First-principles data

compound & symmetry & theory & remark & maximum zone-center phonon frequency (no LO-TO splitting) [cm-1] \\
\hline
Pt2GeSi & Pmma & PBEsol & without LO-TO splitting & 342 \\
MgPt2Zn2Ga2 & No. 166 & SevenNet-0 (machine-learned potential) & without LO-TO splitting & 233 \\
RhCo4Ga5 & No. 123 & PET-OMat-S (machine-learned potential) & without LO-TO splitting & 247 \\
Co3Pt4Ni & No. 139 & MACE-MPA-0 (machine-learned potential) & without LO-TO splitting & 223 \\
Cs2HgF6 & No. 225 & SevenNet-0 (machine-learned potential) & without LO-TO splitting & 352 \\
LiSn3BiTe5 & No. 160 & PBEsol & without LO-TO splitting & 214 \\
RbLiRhF6 & P312 & SevenNet-0+D3(BJ) (machine-learned potential) & without LO-TO splitting & 561 \\
Sc2Pd3Al & No. 164 & PBEsol & without LO-TO splitting & 264 \\
YScCu2Ga2 & No. 164 & PET-MAD-S 1.6 (machine-learned potential) & without LO-TO splitting & 231 \\
Mn2CrGeN & No. 140 & MACE-MPA-0 (machine-learned potential) & doubtful; without LO-TO splitting & 466 \\
K2HgTe2 & No. 12 & PBEsol & without LO-TO splitting & 206 \\
Co5Si & No. 123 & PBEsol & without LO-TO splitting & 387 \\
KLiCu2Br4 & I222 & PBEsol & without LO-TO splitting & 304 \\
GaAlBAs3 & Imm2 & MACE-MPA-0 (machine-learned potential) & without LO-TO splitting & 418 \\
Y2Pt2Bi & No. 127 & PET-OMAD-S (machine-learned potential) & without LO-TO splitting & 183 \\
YFePdSi2 & No. 119 & SevenNet-l3i5 (machine-learned potential) & without LO-TO splitting & 391 \\
Ta2AlO6 & No. 136 & PBEsol & without LO-TO splitting & 766 \\
RbAu2AsS4 & No. 23 & PET-OMAD-S+D3(BJ) (machine-learned potential) & doubtful: it relaxed to a cell whose proportions differ from the given one's by over 8%; without LO-TO splitting & 377 \\
Pd4CuSn & No. 12 & PET-MAD-S 1.6 (machine-learned potential) & without LO-TO splitting & 199 \\
V4GaGeC2 & No. 187 & PBEsol & without LO-TO splitting & 711 \\
MgAl2GeN4 & No. 121 & PET-OMat-S (machine-learned potential) & without LO-TO splitting & 697 \\
Hf4SnGe & P4/mcc & PBEsol & without LO-TO splitting & 275 \\
YRuO4 & No. 14 & PBEsol & without LO-TO splitting & 697 \\
BaGaAl & No. 187 & MACE-MPA-0 (machine-learned potential) & without LO-TO splitting & 229 \\
Sr6RhGa2 & No. 189 & PET-OMAD-S (machine-learned potential) & without LO-TO splitting & 143 \\
Rh4Cu & No. 87 & MACE-MPA-0 (machine-learned potential) & without LO-TO splitting & 185 \\
Co4Ni5 & No. 139 & EAM (force field) & without LO-TO splitting & 274 \\
YTi6Sn4 & R-3m & PET-OMat-S (machine-learned potential) & without LO-TO splitting & 244 \\
V8W & No. 139 & MACE-MPA-0 (machine-learned potential) & without LO-TO splitting & 261 \\
CsKAgSb & Ama2 & PET-OMat-S (machine-learned potential) & without LO-TO splitting & 178 \\
Ca2Zr3O8 & C2/m & PBEsol & without LO-TO splitting & 642 \\
Sr4Sb2N & No. 139 & PET-OMat-S (machine-learned potential) & without LO-TO splitting & 319 \\